First-principles data

[r²SCAN on r²SCAN+rVV10 geometries] amorphous InGaZnO4, reaction Ga-O + HBr → Ga-Br + H-O of one molecule with one Ga-O bond, at one 1.84 Å bond picked as typical, with the attacked Ga bonded to 4 O, and the leaving O to 2 Ga and 1 Zn at angles of 118° and 122° to the bond (remark: the same calculation in r2SCAN+rVV10 missed its lab check on reaction energies; a learned potential made the glass; other bonds change too; the search is unsure in glasses with a metal; the molecule falls apart with no barrier; the attacked bond doesn't fully break; includes a lasting rearrangement of the glass): reaction energy (from the free gas and the empty glass, negative if favourable) = 2.25 eV
[rev-vdW-DF2] adsorbed AlH2(Me-amd) on copper (111), Me-amd: N,N'-dimethylacetamidinate (remark: this method missed its lab check on binding energies; some starts fell apart, so it may be short-lived): harmonic free energy of adsorption at 10 Pa (200 °C) = 0.34 eV, harmonic free energy of adsorption at 10 Pa (300 °C) = 0.65 eV, harmonic free energy of adsorption at 10 Pa (400 °C) = 0.96 eV
[r²SCAN] Au at the Σ3 (112)[1-10] symmetric tilt grain boundary in bcc Mo, substituting on the most compressed Mo site, one solute atom per 0.73 nm² (remark: this method missed its lab check): segregation energy from a substitutional site in bulk Mo (negative if bound) = -0.07 eV
[HSE] Si, pair made of Ni in an interstitial position and substitutional N, net spin 1 μB at charge 0 and 0 μB at charge -1 (remark: such values missed their lab check): emission width at 0 K (electron capture at charge 0) = 0.12 eV, emission width at 0 K (hole capture at charge -1) = 0.11 eV
[r²SCAN+rVV10] anatase TiO2 with 1 Zn for Ti and 2 Ta for Ti in 16 formula units, lowest arrangement found, stress-free (remark: this method missed its lab check; the rutile cell can't hold a distortion that may lower it; these methods wrongly put other TiO2 phases below rutile): energy relative to the rutile phase = 17.5 meV per formula unit
[r²SCAN] amorphous Ga2O3, O atom (bonded to 3 Ga; 2.96 Å from the defect) at an O vacancy (charge 0; the missing O was bonded to 4 Ga; nearest metals Ga at 1.2 Å, Ga at 1.7 Å, Ga at 2.2 Å, Ga at 2.5 Å and Ga at 3.5 Å) (remark: such values missed their lab check; a learned potential made the glass): quadrupole coupling C_Q of ¹⁷O = 4.48 MHz, field-gradient asymmetry η = 0.31
[r²SCAN-D4/SMD//B3LYP-D4 with no outer waters] aqueous conversion of [TaO(C6H8N3O2)(OH)2] (distorted octahedral, singlet, ligand bound by 1 amine N, 1 carboxyl O and 1 ring N, protonated at ring N) to [TaO(C6H8N3O2)(OH)2(H2O)] (octahedral, singlet, ligand bound by 1 amine N and 1 carboxyl O, protonated at ring N), balanced by liquid water; ligand, in any protonation state: L-histidinate (remark: not checked against measurements): standard Gibbs energy change at 25 °C = 12.5 kJ/mol
[ωB97M-V/SMD//B3LYP-D4] first transition state in the aqueous cleavage of the Ge-Ge bond of Ge(OH)2F-GeH3 (a cluster model of germanium) by HF, 3 further explicit waters, etchant at 1 mol/L, associative path; at this point: Ge-F forms and 2 H transfers: Ge-Ge Wiberg bond order (bond to the leaving group) = 0.92, intrinsic atomic orbital charge on the central Ge = 1.37 e, intrinsic atomic orbital charge on the leaving Ge = 0.30 e, Ge-F Wiberg bond order (forming bond) = 0.24
[r²SCAN] baddeleyite (ZrO2), Zr interstitial, net spin 1 μB at charge +3 and 0 μB at charge +2 (remark: the host also self-traps holes; such values missed their lab check): emission width at 0 K (hole capture at charge +2) = 0.45 eV
[PBE0-D3(BJ)/SMD//B3LYP-D4 with no outer waters] aqueous conversion of [Mn(C6H5O2)(H2O)4]⁺ (octahedral, sextet, ligand bound by 1 phenolic O and 1 phenolic OH, protonated at coordinated phenolic O) to [Mn(C6H5O2)(H2O)3]⁺ (trigonal bipyramidal, sextet, ligand bound by 1 phenolic O and 1 phenolic OH, protonated at coordinated phenolic O), balanced by liquid water; ligand, in any protonation state: catecholate (remark: not checked against measurements): standard Gibbs energy change at 25 °C = 12.7 kJ/mol
[GGA-PBEsol] W diffusion along the coincidence interface of Ru(0001) with Ti(0001), matched at 16:13 surface cells, rotated by 13.9°, Ti strained by 2.2% and 2.2% (remark: the same calculation in r2SCAN missed its lab check; an idealized interface): energy of the substitutional W above the most stable state of W there = 0.00 eV
[r²SCAN-D4/SMD//B3LYP-D4] HF attack on a Ga(NH2)2(NH3)-NHGa(NH2)2(NH3) cluster representing GaN with Ga–N bond rupture in aqueous medium, 3 further explicit waters, etchant at 1 mol/L, a path on which the metal first binds the new group (remark: this method missed its lab check; the metal has fewer neighbors than in many solids, so may react far more easily than its film; the metal may hold too few waters; ωB97M-V's barriers on metals are below measured ones; forms with a further bridge, which can be much lower, were left out): Gibbs energy barrier at 25 °C (largest rise from the reactants or any minimum reached first) = 61.3 kJ/mol, log10 of the Eyring rate per bond in s⁻¹ (25 °C, 1 mol/L of etchant) = 2.1